When a La–Y defect pair (La_Zr–Y_Zr) in ordered Hf0.5Zr0.5O2 (No. 7) (polar orthorhombic phase, Hf and Zr in alternate (001) planes, charge -1, spin 1/2, about C1 symmetry, nucleus: La with 8 O at 2.29 to 2.94 Å, part of the defect, 2.29 Å from the atom with the most spin) is calculated with HSE06 hybrid DFT (remark: this charge is never the stable one), the local spin population from Voronoi analysis is 0.034 electrons, the s-projected spin magnetization within the atom's PAW sphere is 0.004 electrons, the integrated p spin density inside the atomic PAW sphere is 0.021 electrons, the Nd↑ − Nd↓ in the atom's PAW sphere is 0.007 electrons and the Nf↑ − Nf↓ in the atom's PAW sphere is 0.005 electrons. When a N–Ti defect pair (N_O–Ti_Hf) in HfO2 (No. 29) (charge 0, spin 1/2, on the O site with 3 Hf at a mean 2.10 Å, about C1 symmetry, nucleus: Ti with 1 N at 1.94 Å and 6 O at 2.03 to 2.28 Å, part of the defect, 1.94 Å from the atom with the most spin) is calculated with PBEsol on HSE06 geometries (remark: this charge is never the stable one; the electron may be partly the host's own), the local spin population from Voronoi analysis is -0.008 electrons. When Mg on Si's site next to Ti on Si's site in 4H-SiC (P63mc) (4H polytype, charge 0, spin 1, on the quasi-cubic site of Si and the quasi-cubic site of Si, about C1 symmetry, nucleus: Si with 4 C at 1.85 to 1.88 Å, 1.85 Å from the atom with the most spin) is calculated with PBEsol on HSE06 geometries (remark: the ground state is unsure), the local spin population from Voronoi analysis is 0.006 electrons. We ran PBEsol on HSE06 geometries on a Cd–Zn defect pair (Cd_Ga–Zn_Ga) in GaP (charge -1, spin 1/2, about Cs symmetry, nucleus: P with 4 Ga at 2.35 to 2.37 Å, 3.73 Å from the atom with the most spin, mean of 2 alike) and found that its local spin population from Voronoi analysis is 0.024 electrons. We ran r²SCAN on HSE06 geometries on a C–Si defect pair (C_O–Si_Zr) in monoclinic ZrO2 (charge -1, spin 1/2, on the O site with 4 Zr at a mean 2.21 Å, about C1 symmetry, nucleus: C with 1 Si at 1.86 Å and 3 Zr at 2.35 to 2.57 Å, part of the defect and with the most spin) (remark: this charge is never the stable one) and found that its local spin population from Voronoi analysis is 0.714 electrons.